DFT results

Crystal & Symmetry & Theory & Result \\
\hline
Li$_3$In$_7$P$_8$ & I$\bar{4}$m2 & r2SCAN+rVV10 & calculated minimum direct band gap 1.02 eV \\
ArHgXe$_{34}$ & P$\bar{6}$m2 & rev-vdW-DF2 & E$_{form}$ -0.1 eV/atom \\